Q: What does r2SCAN+rVV10 give for SrPd2Ge2 [I4/mmm]?
A: The cell volume per atom is 19.6 A^3/atom.

Task: estimate the r2SCAN+rVV10 result for AuInI4 [P21/m].
Answer: cell volume per atom 40.6 A^3/atom

Task: estimate the r²SCAN result for Ag6Al5 [Cm].
Answer: enthalpy of formation -0.01 eV per atom

Task: estimate the a fit to the RPA's screening (on r2SCAN's bands) result for Zn5TeSe4 [I-4m2].
Answer: screening wavenumber 1.21 Å⁻¹

Q: What does r²SCAN give for La3Sb2S [P-3m1]?
A: The cell volume per atom is 31.9 A^3/atom.

Q: What does r²SCAN give for LiNiSn [P63/mmc]?
A: The rigidity modulus is 36 GPa and the Young's modulus E is 96 GPa.

Q: What does r2SCAN+U give for BiMnVO5 [P2_1/c] (remark: the magnetic order is undecided)?
A: The net spin moment is 0.62 Bohr magnetons per atom.

Task: estimate the r²SCAN result for the (114) surface of Sc3Au4Zn2 [I4/mmm].
Answer: γ_surf 1.28 J/m^2